DFT results

compound; symmetry; system; theory; remark; ballistic conductance per width [G₀/nm]; ballistic conductance per cross-sectional area [×10¹⁵ S/m²]; ratio to the bulk's ballistic conductance per area; ratio to the bulk's conductivity (at the same constant relaxation time)
iridium (Ir); Fm-3m; substrate-free layer, 0.39 nm thick, parallel to the (100) plane, 2 atomic layers, 300 K, current along [011]; PBEsol + non-self-consistent spin-orbit coupling on rescaled r²SCAN geometries; "not checked against measurements; the relaxation wasn't fully converged; functionals differ widely on its moments"; 10.3; 2.08; 1.07; 0.579